Calculated properties

Task: estimate the r2SCAN+rVV10 result for the reaction Ti(NMe2)4 → Ti(NMe2)3* + NMe2* (Ti(NMe2)4 = tetrakis(dimethylamido)titanium) at a full inhibitor layer of acetylacetone (enol) (bound by Hacac → C5H7O2* + ½ H2; 2.5 per nm²), less one molecule per cell, on bare Ru(0001) (1.57 nm² cell) (remark: not checked against measurements; a product has no bond to the surface, and might desorb; the inhibitors move aside, over an unknown barrier).
Answer: E(adsorbed products) − E(separated reactants) 0.42 eV

Task: estimate the r2SCAN+rVV10 result for the reaction Mo(CO)6 → Mo(CO)5* + CO* at a full inhibitor layer of benzotriazole (bound by benzotriazole → C6H5N3*; 2.0 per nm²) on W(110) (clean surface) (cell footprint 1.48 nm²) (remark: not checked against measurements).
Answer: E(adsorbed products) − E(separated reactants) -1.92 eV

Task: estimate the r2SCAN+rVV10//rev-vdW-DF2 result for RhCl(PF3)2_ads + BH2_ads → Rh(PF3)2_ads + BH2Cl_ads over Rh(211) (remark: this method puts whole depositions too far uphill; a bond is so stretched that an adsorbate may be little more than its pieces; the slab's lower magnetic state isn't used).
Answer: reaction energy with each species adsorbed separately 0.19 eV

Q: What does ωB97M-V//r2SCAN+rVV10 give for the reaction O-H* + O-SiMe2(NMe2)* → (O)2SiMe2* + HNMe2 (later ligand exchange; following O-H* + SiMe2(NMe2)2 → O-SiMe2(NMe2)* + HNMe2; the grafted Si is bonded to one O of the surface) on amorphous SiO2 with a surface OH concentration of 4.1 per nm² (cell cross-section 1.45 nm² parallel to the surface) (remark: not checked against measurements; one patch of a glass that a learned potential made)?
A: The energy change of reaction, final state = separated products is 0.21 eV, the reaction energy with products still adsorbed is -0.18 eV and the desorption energy of the volatile product is 0.38 eV.

Q: What does r2SCAN+rVV10 give for the reaction Ru(tmm)(CO)3 → C7H5O3Ru* + H* (by C-H scission, and then H2O leaves to the gas; Ru(tmm)(CO)3 = tricarbonyl(trimethylenemethane)ruthenium) at a full inhibitor layer of acetylacetone (enol) (bound by Hacac + OH* → C5H7O2* + H2O; 2.8 per nm²), less one molecule per cell, on w-CoO(0001) with a bridging OH density of 5.7 × 10¹⁴ cm⁻² (Co native oxide model) (cell footprint 1.40 nm²) (remark: not checked against measurements; other bonds change too)?
A: The E(adsorbed products) − E(separated reactants) is -0.10 eV and the reaction energy between isolated reactants and isolated products is 0.77 eV.

Q: What does RPBE//rev-vdW-DF2 give for the reaction Ir(cod)(Cp)* + O* → Ir(Cp)* + cyclo[CH(O)CH2CH2CHCHCH2CH2CH]* on Ir(211) (cod: 1,5-cyclooctadiene) (remark: this method puts whole depositions too far uphill)?
A: The reaction energy with each species adsorbed separately is -2.10 eV.

Q: What does rev-vdW-DF2//r2SCAN+rVV10 give for the reaction hexyne → C6H10* (in which the surface's Si-N bond parts; hexyne = 3-hexyne) on amorphous Si3N4 with 4.3 NH2 and 4.3 NH per 100 Å² of surface (cell footprint 1.16 nm²) (remark: not checked against measurements; its edge-sharing tetrahedra may be unusually reactive; one patch of a glass that a learned potential made; the reference surface relaxed to a lower form; the slab has a lower form; the surface rearranged as it relaxed)?
A: The reaction energy from the separated reactants to the adsorbed products, with the surface annealed is -1.69 eV.

Task: estimate the RPBE//rev-vdW-DF2 result for the surface reaction NH3(ads) + Br(ads) → NH2(ads) + HBr(ads) on Si-terminated hexagonal MoSi2(10-11) (remark: not checked against measurements; the surface itself rearranges).
Answer: reaction energy with each species adsorbed separately 0.75 eV

Q: What does RPBE//rev-vdW-DF2 give for dissociation of adsorbed SiClI3 into adsorbed SiI3 and an adsorbed Cl atom on Ni-terminated δ-Ni2Si(100) (axes b < a < c) (remark: not checked against measurements)?
A: The reaction energy with each species adsorbed separately is -1.27 eV.

Q: What does rev-vdW-DF2//r2SCAN+rVV10 give for the reaction O-H* + MoCl5 → O-MoCl4* + HCl at a full inhibitor layer of butylphosphonic acid (bound by BuPO3H2 + OH* → PC4H10O3* + H2O; 3.4 per nm²), less one molecule per cell, on OH-terminated amorphous TiO2 (4.1 OH nm⁻²) (cell footprint 1.46 nm²) (remark: not checked against measurements; one patch of a glass that a learned potential made; the reference layer relaxed to a lower form)?
A: The reaction energy between isolated reactants and isolated products is 1.12 eV.

Task: estimate the optB88-vdW//rev-vdW-DF2 result for CH2C(O)CHCO(a) → CH2C(CH)O(a) + CO(a) on the nickel (111) surface (remark: not checked against measurements).
Answer: reaction energy with each species adsorbed separately -0.40 eV

Task: estimate the RPBE//rev-vdW-DF2 result for the reaction CoCl* → Co* + Cl* on Co/Si-terminated CoSi(100) (remark: this method puts whole depositions too far uphill).
Answer: reaction energy with each species adsorbed separately 0.73 eV

Q: What does r2SCAN+rVV10 give for the reaction Sn (second layer) + Si (top layer) → Sn (top layer) + Si (second layer) (direct exchange between the top two layers; the two bonded atoms swap places directly, with no adatom or vacancy to help) on clean Si(001)-2×1, strained by +3.0% in its plane (2.51 nm² cell) (remark: not checked against measurements)?
A: The reaction energy (negative = exothermic) is -0.46 eV and the ΔEr to the product at the lowest-energy site found is -0.55 eV.

Q: What does optB88-vdW//rev-vdW-DF2 give for the reaction C2H4* → 2 CH2* on Si-terminated C49-TiSi2(021) (axes a < c < b) (remark: not checked against measurements)?
A: The reaction energy with each species adsorbed separately is -0.05 eV.

Task: estimate the rev-vdW-DF2 result for Al(N(CH3)2)3* + NiCl2* → Al(N(CH3)2)3Cl* + NiCl* on the Al/Ni-terminated NiAl(110) surface (remark: this method puts whole depositions too far uphill).
Answer: reaction energy with each species adsorbed separately 0.26 eV

Q: What does rev-vdW-DF2 give for the reaction Al(N(CH3)2)(Me-amd)* → Al(Me-amd)* + N(CH3)2* on Al-terminated θ-CuAl2(001) (Me-amd: N,N'-dimethylacetamidinate) (remark: this method puts whole depositions too far uphill)?
A: The reaction energy with each species adsorbed separately is 0.12 eV.

Task: estimate the r2SCAN+rVV10//rev-vdW-DF2 result for the reaction SiI2CH3* → SiICH3* + I* on Cu(111) (remark: not checked against measurements).
Answer: reaction energy with each species adsorbed separately 0.66 eV

Task: estimate the optB88-vdW//r2SCAN+rVV10 result for the reaction CH3O3S* + H2O → MeSO3H + OH* at a full inhibitor layer of methanesulfonic acid (bound by MeSO3H + OH* → CH3SO3* + H2O; 4.2 per nm²) on amorphous HfO2 with 6.7 OH per nm² (1.19 nm² cell) (remark: r2SCAN+rVV10 missed its lab check on layers' densities and losses; one patch of a glass that a learned potential made).
Answer: reaction energy between isolated reactants and isolated products 0.83 eV

Q: What does RPBE//rev-vdW-DF2 give for the reaction H2* → 2 H* on Mo(110) precovered with 2.3 PhEt per nm² (1.75 nm² cell, PhEt: ethylbenzene) (remark: not checked against measurements; it may split as it lands)?
A: The reaction energy with each species adsorbed separately is -0.80 eV.

Task: estimate the optB88-vdW//rev-vdW-DF2 result for the splitting of surface-bound C2H4 into 2 surface-bound CH2 fragments on silicon-terminated NiSi2(111) (remark: not checked against measurements).
Answer: reaction energy with each species adsorbed separately 0.93 eV

Task: estimate the optB88-vdW//rev-vdW-DF2 result for the loss of fluorine from Al(CH3CH(CH2)CH3)3F* to form Al(CH3CH(CH2)CH3)3* and F* on aluminum-terminated RuAl(100) (remark: this method puts whole depositions too far uphill).
Answer: reaction energy with each species adsorbed separately 0.60 eV

Q: What does r2SCAN+rVV10//rev-vdW-DF2 give for the reaction HF* + O* → OH* + F* on Co(0001) (remark: not checked against measurements)?
A: The reaction energy with each species adsorbed separately is -1.21 eV.

Q: What does HSE06-D3(BJ)//r2SCAN+rVV10 with a CCSD(T) cluster correction give for the etch step H(g) → H (on its neighbour Si), with none of the surface's bonds parted (the first reaction of H• near the Si-Si back bond of (*Si)3SiH) on Si(111) with one H bonded to every outermost Si atom (simulation cell with a 1.15 nm² cross-section parallel to the surface) (remark: not checked against measurements)?
A: The energy of the product relative to the separated reactants is -0.19 eV.

Task: estimate the r2SCAN+rVV10 result for the reaction [C4H7O]* + Ru(tmm)(CO)3 → [C4H7O]Ru(tmm)(CO)2* + CO (Ru(tmm)(CO)3 = tricarbonyl(trimethylenemethane)ruthenium) at a full inhibitor layer of butanal (bound by butanal → C4H7O* + ½ H2; 5.6 per nm²), less one molecule per cell, on bare TiN(100) (1.78 nm² cell) (remark: not checked against measurements).
Answer: reaction energy between isolated reactants and isolated products 1.89 eV